Calculated properties

Task: estimate the finite-field PBEsol result for those unreacted N-H bonds that were held in place (22 per cell) around the step N-H* + SiMe2(NMe2)2 → N-SiMe2(NMe2)* + HNMe2 on β-Si<sub>3</sub>N<sub>4</sub>(0001) with surface densities of 6.0 nm⁻² for NH<sub>2</sub> and 6.0 nm⁻² for NH (1.5 nm² per periodic cell) (remark: not checked against measurements; each bond is taken as a local mode).
Answer: pre-reaction IR intensity summed over their stretching modes, with the field perpendicular to the surface 222 km/mol

Q: What does finite-field PBEsol give for those unreacted Si-H bonds that were held in place (7 per cell) around the step Si-H* + HfCl4 → Si-HfCl3* + HCl on H-terminated 4H-SiC(0001) (one H per surface Si atom) (1.0 nm² per periodic cell) (remark: not checked against measurements; the product may have lower forms; each bond is taken as a local mode)?
A: The total IR int. of their str. modes (after step, out-of-plane E-field) is 45 km/mol.

Task: estimate the finite-field PBEsol result for those unreacted O-H bonds that were held in place (2 per cell) around the step O-H* + MoO2Cl2 → O-MoO2Cl* + HCl on dimerized Si(100)-(2×1) slab with one Si–OH and one Si–H bond per dimer (all Si–OH on the same side of the row) (1.2 nm² per periodic cell) (remark: not checked against measurements; each bond is taken as a local mode).
Answer: pre-reaction IR intensity summed over their stretching modes, with the field perpendicular to the surface 34 km/mol

Q: What does finite-field PBEsol give for those unreacted O-H bonds that were held in place (5 per cell) around the step O-H* + SiMe3(NMe2) → O-SiMe3* + HNMe2 on hydroxyl-terminated bixbyite In<sub>2</sub>O<sub>3</sub>(111) with 3.4 bridging OH groups per square nanometer (1.8 nm² per periodic cell) (remark: not checked against measurements; the product may have lower forms; each bond is taken as a local mode)?
A: The total IR int. of their str. modes (after step, out-of-plane E-field) is 80 km/mol.